Computed values

Within WC, Pb_Mo in scheelite-type BaMoO4 in No. 88 (sublattice concentration 1/4) (remark: doubtful: it includes the strain energy of another functional's geometry) is found to have a ΔE_sub of 10.43 eV.
Au1 Fe1 Sb4 in No. 10 was studied in SevenNet-l3i5 (machine-learned potential), where its wavenumber of the lowest-lying optical phonon at the Brillouin zone centre (negative if imaginary) equals 49.63 1/cm.
Neutral H_i in Ag4 In8 Sr1 in No. 12 (26-atom supercell, referenced to the pure elements) was studied in HSE06 hybrid DFT (remark: doubtful: it includes the strain energy of another functional's geometry), where its defect formation enthalpy ΔHf equals 0.81 eV.
O_C (site 2 of 2) in C1 Mo2 in No. 162 (sublattice concentration 1/9) was studied in HSE06 hybrid DFT, where its electronic density of states near the Fermi level (within about 0.4 eV) equals 0.489 states/eV per atom.